Compound, Theory, D value [MHz], E [MHz], Isotropic ¹³C HFCC at C1 [MHz]
"NV⁻ in 3C-SiC with side C at (+2, +2, 0)% strain", VASP (PBE), 1360, 527, 40.3